First-principles data

compound & symmetry & system & method & result \\
\hline
Cd3HgS2Se2 & R3m & +0.8% biaxial strain in the (11-20) plane & HSE06 & theoretical minimum direct band gap 1.114 eV; ΔE vs. the undeformed cell 0.765 meV/atom; mean in-plane stress σ_∥ (positive = tensile) 0.688 GPa \\
AsNi2GaO6 & R3 & on the lattice of SbNi2GaO6 & vdW-DF-cx+U & largest local magnetic moment (spin contribution) 1.785 Bohr magnetons \\